{"compound": "orthorhombic B19 nitinol", "method": "r2SCAN", "average v_F [10⁵ m/s]": 2.941}
{"compound": "ZrInSi2 (zirconium indium silicide)", "space_group": "No. 123", "system": "lattice fixed to that of ZrInAl2", "method": "r2SCAN", "remark": "doubtful", "average v_F [10⁵ m/s]": 6.775}
{"compound": "L12 VPt3", "system": "-1.5% uniaxial strain parallel to [001]", "method": "GAM", "remark": "doubtful", "average v_F [10⁵ m/s]": 2.209}
{"compound": "intermetallic NbCu", "space_group": "No. 63", "method": "HISS+SOC", "remark": "doubtful", "average v_F [10⁵ m/s]": 4.797}
{"compound": "intermetallic CaPtLi2", "space_group": "No. 123", "method": "WC", "remark": "doubtful", "average v_F [10⁵ m/s]": 5.066}
{"compound": "ordered Ta0.5Nb0.5Ni", "space_group": "No. 123", "method": "r2SCAN", "remark": "doubtful", "average v_F [10⁵ m/s]": 4.318}
{"compound": "intermetallic Sc3Zr", "space_group": "No. 221", "method": "WC", "remark": "doubtful", "average v_F [10⁵ m/s]": 1.872}
{"compound": "intermetallic GaSc2Au", "space_group": "No. 225", "method": "r2SCAN+SOC", "remark": "doubtful", "average v_F [10⁵ m/s]": 3.989}
{"compound": "intermetallic HfNb2Au", "space_group": "No. 123", "method": "HISS", "remark": "doubtful", "average v_F [10⁵ m/s]": 3.932}
{"compound": "intermetallic W2RuPt", "space_group": "No. 123", "method": "r2SCAN", "average v_F [10⁵ m/s]": 6.655, "direction-averaged ω_p [eV]": 6.340, "Drude plasma frequency for light polarized in the basal plane [eV]": 6.476, "free-carrier plasma energy in the c direction [eV]": 6.060, "product of resistivity and electron mean free path, averaged over directions [10⁻¹⁶ Ω m²]": 9.076, "basal-plane ρλ [10⁻¹⁶ Ω m²]": 8.799}
{"compound": "intermetallic Au3Li", "space_group": "No. 123", "system": "lattice fixed to that of Au3Zn", "method": "HSE06", "remark": "doubtful", "average v_F [10⁵ m/s]": 10.21}
{"compound": "intermetallic BaSr2Zn", "space_group": "No. 99", "method": "WC", "remark": "doubtful", "average v_F [10⁵ m/s]": 2.848}
{"compound": "intermetallic AgLa2Y", "space_group": "No. 123", "method": "HSEsol", "remark": "doubtful", "average v_F [10⁵ m/s]": 3.232}
{"compound": "Cu3Cd", "space_group": "Pm-3m", "system": "on the lattice of Au3Cd", "method": "MS-B86bl", "remark": "doubtful", "average v_F [10⁵ m/s]": 10.42}
{"compound": "B11 AgTi", "space_group": "P4/nmm", "method": "mBEEF", "remark": "doubtful", "average v_F [10⁵ m/s]": 2.692}
{"compound": "ordered Hf0.5Ti0.5Ru", "space_group": "No. 225", "system": "+1.2% isotropic strain within the (001) plane", "method": "HSE06", "remark": "doubtful", "average v_F [10⁵ m/s]": 5.001}
{"compound": "intermetallic Y2NiGa", "space_group": "No. 123", "method": "LDA", "remark": "doubtful", "average v_F [10⁵ m/s]": 3.849}
{"compound": "L12 Au3Cu", "method": "PBEsol", "average v_F [10⁵ m/s]": 8.201, "direction-averaged ω_p [eV]": 6.966, "product of resistivity and electron mean free path, averaged over directions [10⁻¹⁶ Ω m²]": 10.83}
{"compound": "ZnSi (zinc silicide)", "space_group": "No. 166", "system": "lattice fixed to that of ZnAl", "method": "HSE06", "remark": "doubtful", "average v_F [10⁵ m/s]": 12.74}
{"compound": "intermetallic ZrAgZn2", "space_group": "No. 123", "method": "vdW-DF-cx", "remark": "doubtful", "average v_F [10⁵ m/s]": 3.320}
{"compound": "TiZn2Sb (titanium zinc antimonide)", "space_group": "No. 123", "method": "BLYP", "remark": "doubtful", "average v_F [10⁵ m/s]": 4.025}
{"compound": "intermetallic HfAu2Cu", "space_group": "No. 123", "system": "lattice fixed to that of TaAu2Cu", "method": "mBEEF", "remark": "doubtful", "average v_F [10⁵ m/s]": 6.679}
{"compound": "intermetallic AgIn2Sn", "space_group": "No. 8", "method": "BEEF-vdW", "average v_F [10⁵ m/s]": 9.280}
{"compound": "Ir3Au", "space_group": "Cmmm", "system": "on the lattice of Pt3Au", "method": "optB88-vdW", "remark": "doubtful", "average v_F [10⁵ m/s]": 3.029}
{"compound": "CdAg", "space_group": "R-3m", "method": "r2SCAN+D3(BJ)-ATM+SOC", "remark": "doubtful", "average v_F [10⁵ m/s]": 13.50}
{"compound": "Ni2CuGa", "space_group": "P4/mmm", "system": "+6.75% shear strain between [110] and [001]", "method": "optB88-vdW", "remark": "doubtful", "average v_F [10⁵ m/s]": 3.853}
{"compound": "ordered HfIn0.5Ga0.5", "space_group": "No. 123", "method": "r2SCAN-L", "remark": "doubtful", "average v_F [10⁵ m/s]": 4.289}
{"compound": "intermetallic PtCdAgZn", "space_group": "No. 99", "system": "lattice fixed to that of PtAuAgZn", "method": "vdW-DF3-opt2", "remark": "doubtful", "average v_F [10⁵ m/s]": 8.417}
{"compound": "ordered YIn0.5Al0.5", "space_group": "No. 38", "system": "lattice fixed to that of Y2InSn", "method": "MS1", "remark": "doubtful", "average v_F [10⁵ m/s]": 2.998}
{"compound": "In2SbSe", "space_group": "No. 123", "method": "MS2", "remark": "doubtful", "average v_F [10⁵ m/s]": 9.722}
{"compound": "BaSr", "space_group": "P63/mmc", "method": "HISS+SOC", "remark": "doubtful", "average v_F [10⁵ m/s]": 2.580}
{"compound": "intermetallic ScLaAgCu", "space_group": "No. 216", "method": "r2SCAN", "remark": "doubtful", "average v_F [10⁵ m/s]": 3.512}